Calculations on Ag2CaSiSe4 [I222, orthorhombic] with r²SCAN + spin-orbit coupling yield a valence spin splitting of 0.00 meV, a valence spin splitting coefficient α of 0.06 eV Å and a conduction spin splitting of 0.00 meV. With r²SCAN + spin-orbit coupling, we obtain for RbLiScBr5 [C2/c] a valence spin splitting of 0.00 meV, a valence spin splitting coefficient α of 0.00 eV Å, a conduction spin splitting of 0.00 meV and a conduction spin splitting coefficient α of 0.00 eV Å. With r²SCAN + spin-orbit coupling, we obtain for Na2Y2O7B2 [P2_1/c, monoclinic] a valence spin splitting of 0.00 meV, a valence spin splitting coefficient α of 0.00 eV Å, a conduction spin splitting of 0.00 meV and a conduction spin splitting coefficient α of 0.00 eV Å. With r²SCAN + spin-orbit coupling, we obtain for germanium(IV) oxide [I4_1/amd, tetragonal] a valence spin splitting of 0.00 meV, a valence spin splitting coefficient α of 0.00 eV Å, a conduction spin splitting of 0.00 meV and a conduction spin splitting coefficient α of 0.00 eV Å. With r²SCAN + spin-orbit coupling, we obtain for Li4PN3 [Cc, monoclinic] a valence spin splitting of 0.00 meV and a conduction spin splitting of 0.00 meV. Calculations on InAuSe2 [P4_2/m, tetragonal] with r²SCAN + spin-orbit coupling yield a valence spin splitting of 0.00 meV, a valence spin splitting coefficient α of 0.00 eV Å, a conduction spin splitting of 0.00 meV and a conduction spin splitting coefficient α of 0.00 eV Å. With r²SCAN + spin-orbit coupling, we obtain for NaLi2TlF6 [R3] a valence spin splitting of 17 meV and a conduction spin splitting of 0.00 meV. Calculations on Zn4OF6 [P6_3mc, hexagonal] with r²SCAN + spin-orbit coupling yield a valence spin splitting of 0.00 meV and a conduction spin splitting of 0.00 meV. With r²SCAN + spin-orbit coupling, we obtain for AcNaOBr2 [P4/nmm, tetragonal] a valence spin splitting of 0.00 meV, a valence spin splitting coefficient α of 0.00 eV Å, a conduction spin splitting of 0.00 meV and a conduction spin splitting coefficient α of 0.00 eV Å. With r²SCAN + spin-orbit coupling, we obtain for RbBrCl4 [P-1, triclinic] a valence spin splitting of 0.00 meV, a valence spin splitting coefficient α of 0.00 eV Å, a conduction spin splitting of 0.00 meV and a conduction spin splitting coefficient α of 0.00 eV Å. Calculations on molybdic anhydride [Cmcm, orthorhombic] with r²SCAN + spin-orbit coupling yield a valence spin splitting of 0.00 meV, a valence spin splitting coefficient α of 0.00 eV Å, a conduction spin splitting of 0.00 meV and a conduction spin splitting coefficient α of 0.00 eV Å. With r²SCAN + spin-orbit coupling, we obtain for monoclinic L-histidine (C6H9N3O2) a valence spin splitting of 0.00 meV and a conduction spin splitting of 0.00 meV. Calculations on AcSbBr6 [C2/m, monoclinic] with r²SCAN + spin-orbit coupling yield a valence spin splitting of 0.00 meV, a valence spin splitting coefficient α of 0.00 eV Å, a conduction spin splitting of 0.00 meV and a conduction spin splitting coefficient α of 0.00 eV Å. Calculations on AlMgRbF6 [Imma, orthorhombic] with r²SCAN + spin-orbit coupling yield a valence spin splitting of 0.00 meV, a valence spin splitting coefficient α of 0.00 eV Å, a conduction spin splitting of 0.00 meV and a conduction spin splitting coefficient α of 0.00 eV Å. With r²SCAN + spin-orbit coupling, we obtain for IrSnSe [P2_1/c, monoclinic] a valence spin splitting of 0.00 meV, a valence spin splitting coefficient α of 0.00 eV Å, a conduction spin splitting of 0.00 meV and a conduction spin splitting coefficient α of 0.00 eV Å. With r²SCAN + spin-orbit coupling, we obtain for ScAgCaTe3 [P2_1/m, monoclinic] a valence spin splitting of 0.00 meV, a valence spin splitting coefficient α of 0.00 eV Å, a conduction spin splitting of 0.00 meV and a conduction spin splitting coefficient α of 0.00 eV Å.